{"formula": "interface of In0.875Ga0.125As with In0.1875Al0.8125As0.6875Sb0.3125, coherently strained to (001)-oriented GaSb", "xc": "HSE06 + spin-orbit coupling", "electron barrier from the first layer into the second [eV]": 1.10, "hole barrier from the first layer into the second [eV]": -0.000878, "computed first layer's gap [eV]": 0.218, "computed second layer's gap [eV]": 1.32}
{"formula": "Si2N2O(110) with a Ta2N(10-10) overlayer", "xc": "r2SCAN+rVV10", "shortest distance across [Å]": 2.27, "interface dipole [eV]": -0.421}